According to PBEsol+DMFT, RhCo3 (No. 187) has a largest long-lived d-shell local moment in the paramagnetic state of 0.808 μB, a largest equal-time local magnetic moment of any d shell of 1.655 μB and a m*/m_band of 2.170.
According to r²SCAN+D4, SbTeSe3 (P21/m) has a spectral reflectance at 589 nm of 37.71 %, a n(589 nm) of 2.537, an optical extinction coefficient at a wavelength of 589 nm of 1.944, a n(193 nm) of 1.263 and an optical extinction coefficient at a wavelength of 193 nm of 1.566.
According to mBJ, orthorhombic KNbO3 (shear strain of +3% between the [001] and [100] directions) (remark: doubtful: the cells may differ in a second way, such as a distortion that only some of them made, so their differences needn't come from the stated change) has an electron effective mass m* of 0.70 m_0.
At the PET-OMat-S (machine-learned potential) level, BaTaP2 (No. 166) shows a G_VRH of 50.86 GPa, a Young's modulus E in the Hill approximation of 126.9 GPa, a c11 of 140.9 GPa, a c12 of 35.99 GPa, a c13 of 63.28 GPa and a c33 of 153.6 GPa.
At the PET-OMat-S (machine-learned potential) level, Cu2SnS2Te (No. 44) shows a K0 of 57 GPa.
According to WC, In3BP4 (Amm2) (on the lattice of Ga3BP4) has a near-Fermi-level density of states (DOS, window half-width ≈ 0.2 eV) of 0.041 states/eV per atom.
At the r²SCAN level, Cd2Hg2ZnSe5 (I-4m2) shows a theoretical band gap of 0.28 eV.
According to r²SCAN, BaCdAsF (No. 129) has a V/N of 23.5 Å³ per atom.